Computed values

At the optB88-vdW//rev-vdW-DF2 level, the reaction Ru(acac)3(g) + 3/2 Al(CH3)3(g) → Ru(s) + 3/2 Al(acac)(CH3)2(g) + 15/4 C2H4(g) + 3/2 CO2(g) (acac: acetylacetonate) (remark: this method missed its lab check, putting depositions too far uphill) shows a ΔE_elec of reaction of -1.20 eV, a Gibbs reaction energy at 200 °C, all gases at 1 bar each of -4.38 eV, a Gibbs reaction energy at 300 °C, all gases at 1 bar each of -4.99 eV and a Gibbs reaction energy at 400 °C, all gases at 1 bar each of -5.60 eV.
At the r2SCAN + Boltzmann transport with a constant mean free path level, silver(II) oxide (P4_2/mmc) (DFT-r2SCAN optimised crystal structure) (remark: this method missed its lab check; the bands' parts of the mean Hall coefficient nearly cancel, so unequal scattering could change even its sign) shows an ordinary RH at 295 K (H ∥ a, low-field limit, negative if electron-like) of -2.04 ×10⁻¹⁰ m³/C, a low-field ordinary Hall coeff. (295 K, B ∥ c, n-type negative) of 1.30 ×10⁻¹⁰ m³/C and an ordinary Hall effect (OHE) coefficient averaged over orientations at 295 K (weak field, negative for electrons) of -0.926 ×10⁻¹⁰ m³/C.
According to transition-state theory on rev-vdW-DF2//r2SCAN+rVV10, the reaction HfCpCl3 → Hf(C5H5)Cl2* + Cl* (HfCpCl3 = trichloro(cyclopentadienyl)hafnium) on amorphous HfO2 with 6.7 OH per nm² (1.19 nm² cell, gas at 10 Pa) (remark: this method missed its lab check on sticking probabilities; one patch of a glass that a learned potential made; the product can fall back, so it assumes a further step that takes 1 s) has a log10 of the net rate per site in s⁻¹ at 150 °C, ignoring competing reactions of -3.0, a log10 of the net rate per site in s⁻¹ at 250 °C, ignoring competing reactions of -2.5, a log10 of the net rate per site in s⁻¹ at 350 °C, ignoring competing reactions of -2.7 and a log10 of the net rate per site in s⁻¹ at 450 °C, ignoring competing reactions of -4.4.
At the HSE06 on r2SCAN geometries level, an O atom (bonded to 2 Ga and 1 Zn; to 1 In, 2 Ga and 1 Zn without the defect; 2.56 Å from the defect) at an O vacancy (charge +2; the missing O was bonded to 1 Ga and 2 Zn; nearest metals Ga at 2.0 Å, Zn at 2.1 Å, Zn at 2.7 Å, Ga at 3.1 Å and Ga at 3.1 Å) in a-InGaZnO4 obtained at a quenching rate of 3 K ps⁻¹ (remark: such values missed their lab check; a learned potential made the glass; the structure isn't a minimum in HSE06; includes a lasting rearrangement of the glass) shows a ¹⁷O quadrupole coupling constant (C_Q) of 6.21 MHz.
At the r2SCAN+rVV10 level, the reaction O-H* + WCl5 → O-WCl4* + HCl (first ligand exchange) on hydroxylated α-cristobalite SiO2(101) with 4.9 single silanols per nm² (1.63 nm² slab cell) shows a W-O bond length of the newly formed bond in the product of 1.80 angstrom.
According to TASK, hydrogen interstitial close to the amorphous HfO2/amorphous In3GaZn2O8 interface (on the a-In3GaZn2O8 side, 3.0 Å from interface 1, bonds: 1 O at charge +1, 1 Hf and 1 Zn at charge -1) (remark: one site in one model; one charge is only metastable; the glass itself may hold the carrier; its depth differs with its charge; the same calculation in HSE06 missed its lab check) has an Et − Ev (+1/-1), a-In3GaZn2O8 of 2.25 eV.
At the RPBE-D3//r2SCAN+rVV10 level, Sn(NMe2)4 adsorbed on Si(111), with one CH3 on each top Si atom (coverage 0.87 per nm², intact) (remark: not checked against measurements) shows a ΔE_ads (negative means binding) of -0.51 eV.
According to harmonic transition-state theory on RPBE//rev-vdW-DF2, the reaction HCOOH* + Cl* → HCOO* + HCl* on Mo(111) (remark: freeing the products takes more than this barrier; no saddle, and the path may rise further; a reactant or product has no intact minimum) has a log10 of the forward rate constant in s⁻¹ at 200 °C, per site at unit coverages of 1.6, a log10 of the forward rate constant in s⁻¹ at 300 °C, per site at unit coverages of 3.4 and a log10 of the forward rate constant in s⁻¹ at 400 °C, per site at unit coverages of 4.7.